First-principles data

Within GGA-PBEsol, the (11-20) surface of Hf2ZrNbN3 (R3m) (4.8 Å film) is found to have an E_surf of 2.43 J m-2.
Within r²SCAN, the (11-20) surface of In3Al2P3Sb2 (R3m) (4.2 Å film) is found to have an average nearest-neighbour interatomic distance of 2.478 Å, a film thickness (nucleus to nucleus) of 3.330 Å and a minimum nearest-neighbour distance of 2.285 Å.
Within GGA-PBEsol, Pt4NiPd4 (I4/mmm, #139) is found to have a total magnetic moment per atom of 0.28 μ_B/atom.
CuWTi (P4/nmm, #129) was studied in EAM (force field), where its arithmetic mean of the Voigt and Reuss shear moduli equals 72.08 GPa, its Young's modulus (Voigt–Reuss–Hill average) equals 185.7 GPa, its C11 equals 225.1 GPa, its C12 equals 112.0 GPa, its C13 equals 114.7 GPa and its C33 equals 187.1 GPa.